Computed values

Task: estimate the r²SCAN+rVV10 result for Rb2K3US6 (#12).
Answer: magnitude of the spin contribution to the uranium magnetic moment in the presence of SOC 0.17 Bohr magnetons, magnitude of the spin contribution to the sulfur magnetic moment in the presence of SOC 0.14 Bohr magnetons and spin contribution to the total magnetic moment with SOC 1.00 μB per formula unit

Q: What does r²SCAN+U give for CsBaUCl6 (#163)?
A: The magnitude of the spin contribution to the uranium magnetic moment in the presence of SOC is 2.62 Bohr magnetons and the spin contribution to the total magnetic moment with SOC is 2.90 μB per formula unit.

Task: estimate the r²SCAN+rVV10 result for Y3FeTe (#11).
Answer: magnitude of the spin contribution to the iron magnetic moment in the presence of SOC 2.56 Bohr magnetons

Task: estimate the r²SCAN result for half-Heusler MnIrSb.
Answer: magnitude of the spin contribution to the manganese magnetic moment in the presence of SOC 3.79 Bohr magnetons, magnitude of the spin contribution to the iridium magnetic moment in the presence of SOC 0.17 Bohr magnetons and spin contribution to the total magnetic moment with SOC 3.43 μB per formula unit

Q: What does r²SCAN+rVV10 give for AgHgCl4 (#14)?
A: The magnitude of the spin contribution to the silver magnetic moment in the presence of SOC is 0.37 Bohr magnetons.

Q: What does r²SCAN+U+rVV10 give for Cr2VI6 (#12)?
A: The magnitude of the spin contribution to the chromium magnetic moment in the presence of SOC is 3.77 Bohr magnetons, the magnitude of the spin contribution to the vanadium magnetic moment in the presence of SOC is 2.68 Bohr magnetons and the spin contribution to the total magnetic moment with SOC is 11.01 μB per formula unit.

Task: estimate the r²SCAN result for TiRhPdSn (#119).
Answer: magnitude of the spin contribution to the titanium magnetic moment in the presence of SOC 0.37 Bohr magnetons, magnitude of the spin contribution to the rhodium magnetic moment in the presence of SOC 0.25 Bohr magnetons, magnitude of the spin contribution to the palladium magnetic moment in the presence of SOC 0.17 Bohr magnetons and spin contribution to the total magnetic moment with SOC 0.89 μB per formula unit

Task: estimate the r²SCAN+rVV10 result for Ba2CeCu2Te5 (#12).
Answer: magnitude of the spin contribution to the cerium magnetic moment in the presence of SOC 0.76 Bohr magnetons

Task: estimate the r²SCAN+rVV10 result for Yb2ZnSe4 (#227).
Answer: magnitude of the spin contribution to the ytterbium magnetic moment in the presence of SOC 0.56 Bohr magnetons

Task: estimate the r²SCAN result for VIrPtZn (P4mm).
Answer: magnitude of the spin contribution to the vanadium magnetic moment in the presence of SOC 1.01 Bohr magnetons

Q: What does r²SCAN give for La2FeIrSi4 (#38)?
A: The magnitude of the spin contribution to the iron magnetic moment in the presence of SOC is 1.69 Bohr magnetons.

Q: What does r²SCAN+U give for CsIn2PuCl6 (C2)?
A: The magnitude of the spin contribution to the plutonium magnetic moment in the presence of SOC is 4.55 Bohr magnetons and the spin contribution to the total magnetic moment with SOC is 4.85 μB per formula unit.

Q: What does r²SCAN give for ScCoPt2 (P4/mmm)?
A: The magnitude of the spin contribution to the cobalt magnetic moment in the presence of SOC is 1.84 Bohr magnetons.

Q: What does r²SCAN give for Fe5IrPt2 (#139)?
A: The magnitude of the spin contribution to the iridium magnetic moment in the presence of SOC is 0.83 Bohr magnetons, the magnitude of the spin contribution to the platinum magnetic moment in the presence of SOC is 0.45 Bohr magnetons and the spin contribution to the total magnetic moment with SOC is 17.18 μB per formula unit.

Q: What does r²SCAN give for MgPd14Pt (#123)?
A: The magnitude of the spin contribution to the palladium magnetic moment in the presence of SOC is 0.27 Bohr magnetons, the magnitude of the spin contribution to the platinum magnetic moment in the presence of SOC is 0.31 Bohr magnetons and the spin contribution to the total magnetic moment with SOC is 3.84 μB per formula unit.

Q: What does r²SCAN+rVV10 give for TlPuCl4 (#15)?
A: The magnitude of the spin contribution to the plutonium magnetic moment in the presence of SOC is 4.52 Bohr magnetons and the spin contribution to the total magnetic moment with SOC is 4.86 μB per formula unit.

Q: What does r²SCAN give for Y2MnIr3 (R-3m)?
A: The magnitude of the spin contribution to the manganese magnetic moment in the presence of SOC is 3.40 Bohr magnetons and the spin contribution to the total magnetic moment with SOC is 3.13 μB per formula unit.

Task: estimate the r²SCAN result for Pu2ONBr (#12).
Answer: magnitude of the spin contribution to the plutonium magnetic moment in the presence of SOC 4.10 Bohr magnetons and magnitude of the spin contribution to the nitrogen magnetic moment in the presence of SOC 0.19 Bohr magnetons

Q: What does r²SCAN+U give for strontium plutonate (#62)?
A: The magnitude of the spin contribution to the plutonium magnetic moment in the presence of SOC is 3.41 Bohr magnetons and the spin contribution to the total magnetic moment with SOC is 3.85 μB per formula unit.

Q: What does r²SCAN+U give for BiCrIrO6 (P42nm)?
A: The magnitude of the spin contribution to the chromium magnetic moment in the presence of SOC is 2.36 Bohr magnetons, the magnitude of the spin contribution to the iridium magnetic moment in the presence of SOC is 0.40 Bohr magnetons and the spin contribution to the total magnetic moment with SOC is 2.00 μB per formula unit.

Q: What does r²SCAN+rVV10 give for RbAmS4 (#125)?
A: The magnitude of the spin contribution to the americium magnetic moment in the presence of SOC is 5.74 Bohr magnetons and the spin contribution to the total magnetic moment with SOC is 5.84 μB per formula unit.

Q: What does r²SCAN+U give for Na4CrSbO6 (C2)?
A: The magnitude of the spin contribution to the chromium magnetic moment in the presence of SOC is 2.49 Bohr magnetons.

Q: What does r²SCAN+U give for Ba3FeSn2O9 (P-3m1)?
A: The magnitude of the spin contribution to the iron magnetic moment in the presence of SOC is 3.68 Bohr magnetons and the spin contribution to the total magnetic moment with SOC is 4.00 μB per formula unit.

Task: estimate the r²SCAN+rVV10 result for Tl3BiPu2Te6 (#12).
Answer: magnitude of the spin contribution to the plutonium magnetic moment in the presence of SOC 4.79 Bohr magnetons